First-principles data

AgInSe2 (R-3m), Cd_In, substitution level 1/7 | HSE06 (remark: doubtful: it includes the strain energy of another functional's geometry) | substitution energy E_sub 0.79 eV
LiNbO3-type ZnTiO3 (R3c), Pt substituting for Zn, 1 in 8 | rev-vdW-DF2 (remark: doubtful: it includes the strain energy of another functional's geometry) | substitution energy E_sub 4.12 eV
AlAs4Ga2In (Pmm2), Si_Ga (site 1 of 2), substitution level 1/8 | PET-OMat-S+D3(BJ) (machine-learned potential) | substitution energy E_sub 0.88 eV
InN (F-43m), Re_In, substitution level 1/16 | AM05 (remark: doubtful: it includes the strain energy of another functional's geometry) | substitution energy E_sub 2.16 eV